Crystal & Space group & Case & experiment & Theory & Remark & Result \\
\hline
MgZn3S2Se2 & P3m1 & (11-20) facet, d_slab = 10.0 Å & - & PBEsol+D3(BJ) & - & calculated smallest direct gap 2.346 eV \\
Sc2AlN3 & Immm & (010) facet, d_slab = 8.9 Å & - & DFT-PBEsol & doubtful: it includes the strain energy of another functional's geometry & surface energy 1.22 J/m2 \\
In2Ga3AlAsP5 & Cm & - & - & rSCAN & doubtful: it includes the strain energy of another functional's geometry & energy of mixing from In2Ga3AlP6 and In2Ga3AlAs6 in the Cm structure 8.205 meV/atom \\
Nb2Cd3SbP3 & R3m & - & - & DFT-PBEsol & doubtful: the cell and its end members may not have kept one structure & energy of mixing from Nb2Cd3P4 and Nb2Cd3Sb4 in the P-43m structure -19.52 meV/atom \\
HfWN2O2 & Pc & (010) facet, d_slab = 15.1 Å & - & HSE06@PBE & - & calculated band gap 2.86 eV \\
wurtzite aluminium phosphide & - & (11-20) facet, d_slab = 7.8 Å & - & DFT-r2SCAN & doubtful: it includes the strain energy of another functional's geometry & surface energy 0.93 J/m2 \\
titania & P3221 & (10-11) facet, d_slab = 7.8 Å & TiO2 (rutile, P42/mnm): electron affinity = 4 eV & DFT-HSE06 & - & electron affinity 3.90 eV \\
cesium hexaiodostannate(IV) double perovskite & - & - & - & revPBE+D3(BJ) & - & calculated band gap 0.00 eV \\
silicon dioxide & - & film, in (110) orientation,, thickness of about 12 Å, with substitution of the outermost O by Se & - & DFT-r2SCAN & - & ionization potential 6.87 eV \\
WMoSi4 & - & film, in (100) orientation,, approximately 8 Å in thickness, {001}-oriented in the parent tetragonal frame, germanium in place of the outermost silicon & - & DFT (LDA) & - & work function 4.59 eV \\
antimony tritelluride & Pnma & free-standing 2D crystal, 3-layer & - & DFT (LDA) & - & electron affinity 4.28 eV \\
Al2PAs & R-3m & neutral aluminum-on-phosphorus antisite, 52-atom supercell & - & DFT (LDA) & - & density of states within about 0.4 eV of the Fermi level 0.304 states/eV per atom \\
Mg2OsH6 & Fm-3m & (111) facet, d_slab = 3.8 Å & - & DFT-PBEsol & - & surface energy 0.51 J/m2 \\
Fe2CoNi & P4/mmm & - & - & DFT-PBE & without LO-TO splitting & highest zone-center phonon 245 cm-1 \\
LiBiO3 & R-3 & - & - & vdW-DF-cx & - & formation energy -1.25 eV/atom \\
barium monosilicide & Cmcm & (001) facet, d_slab = 22.5 Å & - & DFT (LDA) & - & calculated band gap 0.00 eV \\